Computed values

At the HSE06 level, BiFr₄AsP₄ (Fmm2, No. 42) (remark: doubtful: the cell and its end members may not have kept one structure) shows an energy relative to the composition-weighted average of Fr₂AsP₂ and Fr₂BiP₂ in their Fmmm forms of 1.493 meV per atom.
At the HSE06 level, AlInS₂ (I4/mcm, No. 140) (remark: without LO-TO splitting) shows an ω_max(Γ) of 524 cm^-1.